the gas-phase dissociative ionization e⁻ + ZrCpBr2 → ZrCpBr + Br⁺ + 2 e⁻ was studied in r²SCAN-D4//ωB97X-D3(BJ) (remark: not checked against measurements), where its reaction threshold energy from thermochemistry at 0 K equals 16.28 eV.
Within RPBE//rev-vdW-DF2, the bond scission of adsorbed BHCl2 that gives BCl2* and H* on rhodium (211) is found to have an activation energy from the adsorbed reactant of 0.14 eV and a transition-state energy relative to the gas-phase reactant of -0.96 eV.
Within ωB97X-D3(BJ), gaseous IrF2Cl2⁻ (triplet, anion of: dichlorodifluoroiridium) is found to have an Ir–F distance (center to ligand) of 1.863 Å, an Ir–Cl distance (center to ligand) of 2.309 Å, an angle between two Ir–Cl bonds of 180 deg, a θ_Cl-Ir-F of 90 deg and an angle between two Ir–F bonds of 180 deg.
Within GGA-PBEsol, a cluster of 3 Sn atoms on TiN(111) where the next N layer is replaced in full by NH (most stable structure located, not reacted with the substrate) (remark: the same calculation in r2SCAN+rVV10 missed its lab check; an idealized termination) is found to have an island binding energy per atom with respect to well-separated adatoms (> 0 if bound) of -0.52 eV and an E_detach (one atom to an isolated adatom) of -1.01 eV.
a silicon dangling bond backed by two Si and one Ge near the interface of SiO2 on Si0.5Ge0.5(001) biaxially strained to Si (0.8 Å into the Si0.5Ge0.5 from interface 2, total charge 0, reaction: Si• + HF → Si-F + H) was studied in r²SCAN+rVV10 + transition-state theory with a kT/h prefactor (remark: one path at one site in one model; the released atom ends up bonded, not free; not checked against measurements), where its log10(kf/s⁻¹) with zero-point energy correction at 125 °C equals -0.3, its log10(kf/s⁻¹) with zero-point energy correction at 400 °C equals 5.3, its decadic logarithm of the ZPVE-corrected rate constant of the reverse reaction in s⁻¹ at 125 °C equals -12.2 and its decadic logarithm of the ZPVE-corrected rate constant of the reverse reaction in s⁻¹ at 400 °C equals -1.7.
an O vacancy in amorphous Ga-Zn oxide (Ga:Zn = 1:2) (156-atom sample no. 7) was studied in HSE (remark: a learned potential made the glass; not checked against measurements; the RPA puts such levels lower in energy), where its defect level +2/0 below EC (positive = below the CBM), with each charge state at its minimum-energy site equals 0.04 eV.
Within RPBE, an epitaxial two-monolayer Mo film constrained to the in-plane lattice of its W(110) substrate (remark: the added element's arrangement is assumed) is found to have a work function of 4.3 eV.
Within CCSD(T)//ωB97X-D3(BJ), electron ionization of gaseous IrBr with loss of a neutral bromine atom to leave Ir⁺ + 2e⁻ (remark: not checked against measurements; includes a large, rough spin-orbit shift; a ground state's spin is unsure) is found to have a reaction threshold energy from thermochemistry at 0 K of 11.66 eV.
Within one-shot HSE06 on r²SCAN+rVV10 orbitals and geometries, a free-standing (111) film of 5 cation layers cut from polar orthorhombic (Pca21) HfO2 (polar axis c, with 2 × (F⁻ added on the positive face and O replaced by F on the negative face) per 45 Å² cell) (remark: not checked against measurements; the k-mesh can miss a band edge) is found to have an electron affinity from the bulk CBM at the positive polar surface of 1.05 eV and a bulk-referenced electron affinity (negative polarization face) of 1.00 eV.
Within r²SCAN+rVV10//rev-vdW-DF2, the surface reaction Me-amd(ads) + HCOOH(ads) → HMe-amd(ads) + HCOO(ads) on Ir(111) (HMe-amd: N,N'-dimethylacetamidine, Me-amd: N,N'-dimethylacetamidinate) (remark: not checked against measurements) is found to have a reaction energy with each species adsorbed separately of -0.61 eV.
Ni(acac)2 adsorbed on Ni/Si-terminated NiSi(111) (acac: acetylacetonate) was studied in RPBE//rev-vdW-DF2 (remark: the same calculation in rev-vdW-DF2 missed its lab check; an adsorbed state has a lower form, perhaps behind a barrier), where its E_ads (negative if bound) equals -0.01 eV and its formation energy referenced to solid Ni and gas-phase CH4, H2O and H2 equals 12.85 eV.
a t-HfO2 (101) slab in vacuum (P42/nmc, 6 cation layers) (3.6 × 3.6 × 5.2 Å cell setting, bare surfaces, 1 Hf replaced by Be in the 2nd cation layer and 1 O removed from the slab per 45 Å² cell) was studied in r²SCAN on r²SCAN+rVV10 geometries (remark: not checked against measurements; the doped film is only metastable), where its solution energy (taking up wurtzite BeO and giving off monoclinic HfO2) equals 1.390 eV per Be and its vacuum-level offset of the doped film minus that of the undoped film (dopant-side face relative to the opposite face) equals -0.85 eV.